DFT results

With AM05, we obtain for monoclinic Sn₉Si₇ (#8) a ΔEf of 0.14 eV per atom.